Computed values

Compound  Symmetry  Case  Functional  Remark  Result
Pt3GaGe5  P3m1  interstitial H  r2SCAN  -  H binding energy (one added atom) -1.00 eV; volume change on inserting one H atom 7.9 Å³; change in total cell magnetisation on addition of one hydrogen atom 0.00 μ_B
Cr$_3$MnFe$_4$Al$_8$Si$_8$  Cmm2  hydrogen interstitial defect  r2SCAN  -  H binding energy (one added atom) -0.61 eV; volume change on inserting one H atom 4.5 Å³; change in total cell magnetisation on addition of one hydrogen atom 1 μ_B
Rh4SbAs3  Pm  interstitial H  r2SCAN+rVV10  in a cell of 16 atoms  H binding energy (one added atom) -1.09 eV; volume change on inserting one H atom 6.6 Å³
Ru$_2$GaGe  Fm$\bar{3}$m  hydrogen interstitial defect  r2SCAN  -  H binding energy (one added atom) -0.82 eV; volume change on inserting one H atom 4.8 Å³; change in total cell magnetisation on addition of one hydrogen atom 0.00 μ_B
Pt$_3$In$_3$Ge$_4$  Im$\bar{3}$m  hydrogen interstitial defect  r2SCAN  -  H binding energy (one added atom) -0.74 eV; volume change on inserting one H atom 7.4 Å³; change in total cell magnetisation on addition of one hydrogen atom 0.00 μ_B
NaAuIn3Bi  Cmcm  interstitial H  r2SCAN  -  H binding energy (one added atom) -0.53 eV; volume change on inserting one H atom 15.8 Å³; change in total cell magnetisation on addition of one hydrogen atom 0.00 μ_B
Hf$_2$SnN MAX phase  P6$_3$/mmc  hydrogen interstitial defect  r2SCAN  -  H binding energy (one added atom) -0.42 eV; volume change on inserting one H atom 2.6 Å³; change in total cell magnetisation on addition of one hydrogen atom 0.00 μ_B
Ca$_2$Pd$_4$Zn$_3$  Cmce  hydrogen interstitial defect  r2SCAN  -  H binding energy (one added atom) -0.07 eV; volume change on inserting one H atom 5.4 Å³; change in total cell magnetisation on addition of one hydrogen atom 0.00 μ_B
GaAl2P3  Cmc21  interstitial H  r2SCAN  may include the filling of a band  H binding energy (one added atom) -2.03 eV
Sc$_3$Mg$_8$Al  P$\bar{3}$m1  hydrogen interstitial defect  r2SCAN  -  H binding energy (one added atom) 0.87 eV; volume change on inserting one H atom 2.5 Å³; change in total cell magnetisation on addition of one hydrogen atom -0.49 μ_B
HfCu$_2$Si$_2$  P4/nmm  hydrogen interstitial defect  r2SCAN  -  H binding energy (one added atom) -0.33 eV; volume change on inserting one H atom 2.0 Å³; change in total cell magnetisation on addition of one hydrogen atom 0.00 μ_B
BeGeAs$_2$  I$\bar{4}$2d  hydrogen interstitial defect  r2SCAN+rVV10  -  H binding energy (one added atom) -1.71 eV; volume change on inserting one H atom 5.2 Å³; change in total cell magnetisation on addition of one hydrogen atom 0.00 μ_B